Calculated properties

- CH4/anatase TiO2(101) adsorption system with a bare substrate, non-dissociative adsorption, θ = 0.86 nm⁻²: r2SCAN+rVV10 surface deformation energy 0.01 eV, E_def(adsorbate) 0.01 eV, interaction energy of the strained adsorbate and surface in the distortion/interaction analysis -0.27 eV, nonlocal correlation contribution to the adsorption energy (dispersion) -0.12 eV, change in zero-point vibrational energy on adsorption 0.04 eV, highest normal-mode wavenumber of the adsorbate in the harmonic approximation 3156 1/cm
- Ti(NMe2)4 adsorbed on Si(100)-(2×1), with one F on each dimer atom, coverage 0.85 per nm², intact: r2SCAN+rVV10 (remark: partly dissociated, with a bond stretched by over 18%; at best metastable, as a reacted form is lower in r2SCAN+rVV10) surface deformation energy 2.27 eV, E_def(adsorbate) 1.46 eV, interaction energy of the strained adsorbate and surface in the distortion/interaction analysis -5.04 eV, nonlocal correlation contribution to the adsorption energy (dispersion) -0.79 eV
- MeOH adsorbed on Ir(111), with a quarter layer of O in fcc hollows (2×2), coverage 0.98 per nm², intact: r2SCAN+rVV10 surface deformation energy 0.07 eV, E_def(adsorbate) 0.03 eV, interaction energy of the strained adsorbate and surface in the distortion/interaction analysis -1.17 eV, nonlocal correlation contribution to the adsorption energy (dispersion) -0.29 eV, change in zero-point vibrational energy on adsorption 0.07 eV, highest normal-mode wavenumber of the adsorbate in the harmonic approximation 3630 1/cm
- (3-dimethylaminopropyl)dimethylindium adsorbed on fluorinated bixbyite In2O3(111), with 10.1 F per nm², non-dissociative adsorption, θ = 0.56 nm⁻²: r2SCAN+rVV10 (remark: partly dissociated, with a bond stretched by over 18%; one of several forms of this termination; a bond of the surface opens) surface deformation energy 2.90 eV, E_def(adsorbate) 4.06 eV, interaction energy of the strained adsorbate and surface in the distortion/interaction analysis -9.39 eV, nonlocal correlation contribution to the adsorption energy (dispersion) -0.60 eV
- C2H5SH adsorbed on bare Ni(111), non-dissociative adsorption, θ = 1.20 nm⁻²: r2SCAN+rVV10 (remark: at best metastable, as a reacted form is lower in r2SCAN+rVV10) surface deformation energy 0.11 eV, E_def(adsorbate) 0.03 eV, interaction energy of the strained adsorbate and surface in the distortion/interaction analysis -1.57 eV, nonlocal correlation contribution to the adsorption energy (dispersion) -0.39 eV
- HCOOH/Cu2O(111), clean surface, non-dissociative adsorption, θ = 0.81 nm⁻²: r2SCAN+rVV10 (remark: partly dissociated, with a bond stretched by over 18%) surface deformation energy 0.47 eV, E_def(adsorbate) 0.87 eV, interaction energy of the strained adsorbate and surface in the distortion/interaction analysis -2.90 eV, nonlocal correlation contribution to the adsorption energy (dispersion) -0.18 eV, change in zero-point vibrational energy on adsorption -0.05 eV, highest normal-mode wavenumber of the adsorbate in the harmonic approximation 3046 1/cm
- GaEt3 adsorbed on hydroxylated wurtzite ZnO(10-10), with 3.0 terminal OH, 3.0 bridging OH and 3.0 H2O per nm², coverage 0.75 per nm², intact: r2SCAN+rVV10 surface deformation energy 0.44 eV, E_def(adsorbate) 0.35 eV, interaction energy of the strained adsorbate and surface in the distortion/interaction analysis -2.04 eV, nonlocal correlation contribution to the adsorption energy (dispersion) -0.56 eV
- atomic Br adsorbed on Ru(0001), with a quarter layer of O in hcp hollows (2×2), coverage 0.99 per nm²: r2SCAN+rVV10 surface deformation energy 0.12 eV, interaction energy of the strained adsorbate and surface in the distortion/interaction analysis -3.45 eV, nonlocal correlation contribution to the adsorption energy (dispersion) -0.26 eV, change in zero-point vibrational energy on adsorption 0.02 eV, highest normal-mode wavenumber of the adsorbate in the harmonic approximation 219 1/cm